We ran DD-RSH-CAM on an oxygen vacancy (V_{O}) in ordered Hf0.25Zr0.75O2 in P1, no. 1 (site at 0.34 0.36 0.4, multiplicity 1, Wyckoff letter a) (remark: further charges may be stable) and found that its (2+/1+) defect level above the top of the valence band is 4.23 eV, its (2+/1+) defect level below the bottom of the conduction band is 2.32 eV, its (1+/0) defect level above the top of the valence band is 4.73 eV, its (1+/0) defect level below the bottom of the conduction band is 1.81 eV, its (0/2−) defect level above the top of the valence band is 5.71 eV and its (0/2−) defect level below the bottom of the conduction band is 0.84 eV.

We ran r²SCAN on the oxygen-carbon pair (O_{S}–C_{S}) in 2H-tungsten disulfide in P6_3/mmc, no. 194 (remark: C_S–O_S(-1) has its parts in two layers) and found that its (1−/2−) defect level above the top of the valence band is 1.17 eV.

We ran HSE06 on a rubidium vacancy (V_{Rb}) in Rb2Na3ReO6 (rubidium sodium rhenium oxide) in C2/m, no. 12 and found that its (3+/2+) defect level above the top of the valence band is 0.71 eV, its (3+/2+) defect level below the bottom of the conduction band is 2.84 eV, its (2+/1+) defect level above the top of the valence band is 0.87 eV, its (2+/1+) defect level below the bottom of the conduction band is 2.67 eV, its (1+/1−) defect level above the top of the valence band is 1.35 eV and its (1+/1−) defect level below the bottom of the conduction band is 2.19 eV.

When interstitial Cl in GaTeCl in Pnnm is calculated with HSE06, the (1+/1−) defect level above the top of the valence band is 1.31 eV and the (1+/1−) defect level below the bottom of the conduction band is 1.72 eV.

We ran r²SCAN with HSE06 band edges on Cl on O's site in SnGeO4 in I41md (site 8b at 0 0.19 0.73) and found that its (1+/0) defect level above the top of the valence band is 3.04 eV and its (1+/0) defect level below the bottom of the conduction band is 0.01 eV.

When interstitial Sr in Sr2(CN2)Cl2 in C2/m is calculated with r²SCAN with HSE06 band edges (remark: further charges may be stable), the (2+/0) defect level above the top of the valence band is 3.93 eV and the (2+/0) defect level below the bottom of the conduction band is 1.54 eV.

When a magnesium dopant on an aluminum site (Mg_{Al}) in delafossite silver aluminate in R-3m, no. 166 is calculated with r²SCAN with HSE06 band edges, the (0/1−) defect level above the top of the valence band is 0.15 eV and the (0/1−) defect level below the bottom of the conduction band is 2.65 eV.

We ran r²SCAN with HSE06 band edges on an iodine dopant on a selenium site (I_{Se}) in RuAsSe in P2_1, no. 4 (site at 0.35 0.88 0.88, multiplicity 2, Wyckoff letter a) (remark: further charges may be stable) and found that its (1+/0) defect level above the top of the valence band is 1.64 eV and its (1+/0) defect level below the bottom of the conduction band is 0.05 eV.